Calculated properties

| Crystal | Symmetry | Functional | Average partial charge on zirconium by Bader partitioning [e] | Average partial charge on palladium by Bader partitioning [e] | Average partial charge on aluminum by Bader partitioning [e] |
|---|---|---|---|---|---|
| ZrPd₅Al | P4/mmm | r2SCAN | 1.81 | -0.76 | 1.97 |